First-principles data

Within PBE0-D3(BJ)//ωB97X-D3(BJ), the I⁺ + PO2⁻ ion-pair channel of gas-phase PO2I under electron impact (remark: not checked against measurements) is found to have a thermochemical threshold energy at 0 K of 9.37 eV.
the dissociation of an isolated PtBr4 molecule into PtBr3 and Br⁻ upon capture of a free electron was studied in B2GP-PLYP-D3(BJ)//ωB97X-D3(BJ) (remark: not checked against measurements; a ground state's spin is unsure), where its thermochemical threshold energy at 0 K equals -1.48 eV.
the gas-phase EI fragmentation pathway InFCl + e⁻ → InCl + F⁺ + 2e⁻ was studied in PBE0-D3(BJ)//ωB97X-D3(BJ) (remark: not checked against measurements), where its thermochemical threshold energy at 0 K equals 20.09 eV.
the gas-phase dissociative ionization e⁻ + Fe(CO)(NO) → Fe(NO) + CO⁺ + 2 e⁻ was studied in ωB97M-V//ωB97X-D3(BJ) (remark: not checked against measurements; spin-contaminated; a ground state's spin is unsure), where its thermochemical threshold energy at 0 K equals 15.61 eV.
Within ωB97M-V//ωB97X-D3(BJ), gas-phase negative ion formation via e⁻ + AlClBr2 → AlBr2⁻ + Cl (remark: not checked against measurements) is found to have a thermochemical threshold energy at 0 K of 2.36 eV.
Within CCSD(T)//ωB97X-D3(BJ), the dissociation of an isolated MoOFCl molecule into MoOCl and F⁻ upon capture of a free electron (remark: not checked against measurements; some of this molecule's thresholds have a large triples correction) is found to have a thermochemical threshold energy at 0 K of 2.24 eV.
Within ωB97M-V//ωB97X-D3(BJ), the gas-phase dissociative electron attachment e⁻ + Ta(NtBu)Cl → Ta(NtBu)⁻ + Cl (remark: not checked against measurements; spin-contaminated) is found to have a thermochemical threshold energy at 0 K of 4.12 eV.
Within ωB97M-V//ωB97X-D3(BJ), the electron-induced dipolar dissociation of gaseous BCl2(O2CH) into Cl⁻ and BCl(O2CH)⁺ (remark: not checked against measurements) is found to have a thermochemical threshold energy at 0 K of 8.29 eV.
Within CCSD(T)//ωB97X-D3(BJ), the gas-phase dissociative ionization e⁻ + Nb(OMe) → Nb + OCH3⁺ (rearranged) + 2 e⁻ (remark: not checked against measurements) is found to have a thermochemical threshold energy at 0 K of 11.46 eV.
the gas-phase EI fragmentation pathway MoCl4(OH) + e⁻ → MoCl3(OH) + Cl⁺ + 2e⁻ was studied in r2SCAN-D4//ωB97X-D3(BJ) (remark: not checked against measurements), where its thermochemical threshold energy at 0 K equals 15.52 eV.
Within B2GP-PLYP-D3(BJ)//ωB97X-D3(BJ), the gas-phase dissociative ionization e⁻ + ZnCl(OiPr) → Zn(OiPr) + Cl⁺ + 2 e⁻ (remark: not checked against measurements) is found to have a thermochemical threshold energy at 0 K of 17.30 eV.
the AlCl(NH2)⁺ + NH2 + 2e⁻ channel in electron ionization of gas-phase AlCl(NH2)2 was studied in B2GP-PLYP-D3(BJ)//ωB97X-D3(BJ) (remark: not checked against measurements), where its thermochemical threshold energy at 0 K equals 11.81 eV.